DFT results

We ran PBEsol on F at the Σ3 (112)[1-10] symmetric tilt grain boundary in fcc Al (one solute atom per 0.78 nm²) (remark: the same calculation in r2SCAN missed its lab check) and found that its segregation energy from its most stable form, off the lattice sites beside an empty Al site, in bulk Al (negative if bound) (most stable site) is -0.45 eV.